Task: estimate the PET-OMat-S (machine-learned potential) result for platinum silicide (Pt2Si3) (P63/mmc) (-0.5% [11-20] uniaxial strain).
Answer: volume 16.3 Å³/atom

Task: estimate the rVV10 result for CTe2 (Pbcn) (pressurized to 1 GPa) (remark: doubtful: the gap is so narrow that the bands may be inverted).
Answer: mean electron effective mass 0.48 m_e

Task: estimate the PBEsol result for the Hf-Fe-Al compound HfFe4Al8 (I4/mmm) (pressurized to 5 GPa).
Answer: volume 13.2 Å³/atom

Q: What does PBEsol give for the Ca-La-Y-Cu compound CaLaYCu6 (P6/mmm)?
A: The volume is 18.7 Å³/atom.

Q: What does PBEsol give for iron arsenide (Fe3As) (Pm-3n)?
A: The lowest optical phonon at the zone centre (negative if imaginary) is 119.4 cm⁻¹.

Q: What does revTPSS give for magnesium vanadium oxide (Mg3VO4) (Cmmm) (remark: doubtful: it includes the strain energy of another functional's geometry)?
A: The formation energy is -2.53 eV/atom.

Task: estimate the mBEEF result for titanium vanadium chromium nitride (TiVCr2N4) (Pmm2) (pressurized to 3 GPa) (remark: doubtful).
Answer: density of states within about 0.2 eV of the Fermi level 0.260 states/eV per atom, spin polarisation near the Fermi level -83.44 % and largest spin moment on one atom 2.587 μB

Task: estimate the PET-OMAD-S+D3(BJ) (machine-learned potential) result for CaZrSeO6 (P312) (+1.6% (11-20) biaxial strain).
Answer: energy relative to the unstrained cell 2.984 meV/atom and mean in-plane stress, positive in tension 2.337 GPa

Task: estimate the PBEsol result for chromium germanide (Cr3Ge) (Fm-3m) (+0.5% (111) biaxial strain).
Answer: density of states within about 0.2 eV of the Fermi level 0.874 states/eV per atom, mean Fermi velocity 2.202 10⁵ m/s, spin polarisation near the Fermi level -41.63 %, largest spin moment on one atom 1.383 μB, magnetocrystalline anisotropy (positive for an easy axis) 0.001 meV/atom and magnetocrystalline anisotropy per volume (positive for an easy axis) 0.007 MJ/m³

Task: estimate the MACE-MPA-0 (machine-learned potential) result for Hf4CN2 (P1) (ordering with P1 symmetry, 75% of pairs unlike).
Answer: shear modulus (Hill average) 121.0 GPa, Young's modulus (Hill average) 310.8 GPa, highest zone-centre vibration of the computed cell 586.5 cm⁻¹, energy relative to the C2/m order -11.56 meV/atom, Poisson's ratio (Hill average) 0.284 and longitudinal speed of sound in a polycrystal 5.530 km/s

Q: What does LDA give for indium zinc nitride (In2ZnN) (Cmcm) (-3% [100] uniaxial strain)?
A: The density of states within about 0.2 eV of the Fermi level is 0.223 states/eV per atom.

Task: estimate the r2SCAN result for Na5CuN2 (I4/mmm) (+1% uniaxial strain along [001], other dimensions held).
Answer: density of states within about 0.2 eV of the Fermi level 0.384 states/eV per atom, energy relative to the unstrained cell 0.854 meV/atom and uniaxial stress, positive in tension 1.133 GPa

Q: What does HSE06 give for CdZnPbSe4 (I-4) (on the lattice of CdZnSnSe4)?
A: The calculated smallest direct gap is 1.102 eV and the hole mass (harmonic mean over directions) is 0.260 m_e.

Q: What does LDA give for the Mo-Co-Pt compound MoCo4Pt (F-43m) (+3% (001) biaxial strain) (remark: doubtful)?
A: The volume is 11.7 Å³/atom.

Task: estimate the rVV10 result for AtBr2F (Cmc21).
Answer: lowest optical phonon at the zone centre (negative if imaginary) 32.01 cm⁻¹

Q: What does r2SCAN+D3(BJ) give for yttrium palladium zinc silicide (Y2Pd3ZnSi4) (P-4m2) (+2% (001) biaxial strain)?
A: The volume is 17.0 Å³/atom.